First-principles data

Formula	Space group	System	Theory	Remark	Result
C18H12CuS12	#2	biaxially strained by +1.5% in the (010) plane, cell otherwise fixed	rVV10	-	N(E) within ~0.4 eV of E_F 0.146 states/eV per atom; strain energy 1.134 meV atom⁻¹; half-trace of the in-plane stress tensor (compression negative) 0.891 GPa
InB2NAs2	#156	-	hybrid DFT (HSE06)	-	N(E) within ~0.4 eV of E_F 0.143 states/eV per atom
FeIr4Si2	#166	-	TPSS	-	computed band gap 0.00 eV
P4Ta2O11	#2	-	DFT (r2SCAN)	doubtful	harmonic mean of the directional hole effective masses 3.288 mₑ
potassium acid fluoride	#194	-	hybrid DFT (HSE06)	doubtful: two programs disagree under PBEsol	elastic tensor component C33 46.81 GPa; polycrystalline Poisson's ratio ν (Hill average) 0.385; polycrystalline transverse sound velocity 1.728 km s⁻¹; elastic-constant Debye temperature T_D 224.2 K
BaZnCdGa2	#44	-	DFT-PBEsol	-	elastic-constant Debye temperature T_D 250.1 K
Fe3Ni4Si	I4/mmm	-	PET-OMat-S (machine-learned potential)	-	elastic tensor component C44 103.7 GPa; polycrystalline Poisson's ratio ν (Hill average) 0.324; v_L (polycrystal) 5.882 km s⁻¹; polycrystalline transverse sound velocity 3.004 km s⁻¹; elastic-constant Debye temperature T_D 448.9 K
Cs2ScAlF4Cl4	#139	-	DFT-PBEsol	-	ΔE_f -2.78 eV/atom
μ-Nb7Ni6	-	uniaxial [1-100] strain of -1%	DFT (r2SCAN)	-	V/N 14.2 Å³ per atom
1:2 ordered perovskite barium magnesium tantalum oxide	-	-	DFT-PBEsol	-	CBM effective mass 0.68 mₑ
HfRhAgSn	#216	-	hybrid DFT (HSE06)	without LO-TO splitting	maximum zone-center phonon frequency (no LO-TO splitting) 149 cm⁻¹
LuTaSe4	#13	-	hybrid DFT (HSE06)	-	V/N 24.5 Å³ per atom